{"compound": "bare Co(0001) substrate", "system": "ordered monolayer of the phosphonic acid C12H27O3P (R-PO(OH)2 → RPO3H* + ½ H2, R = dodecyl), 1-molecule cell, 3.81 molecules/nm²", "method": "BEEF-vdW on rev-vdW-DF2 geometries", "remark": "not checked against measurements; uncertain by about 0.2 μB", "coating-induced spin moment change of the ferromagnetic slab [μB per molecule]": 0.1}